Simulation summary

When Ar randomly substituted for Cu in cubic copper (Fm-3m, No. 225) (2.9 per 100 lattice sites, atoms at rest, averaged over directions) is calculated with r2SCAN + Kubo-Greenwood on PBEsol geometries (remark: the lattice partly rebuilt itself on relaxing; a cell changed shape, which a film might not allow), the ρ_0 is 14.7 μΩ cm and the concentration-normalised residual resistivity of the defects is 5.1 μΩ cm per % of sites.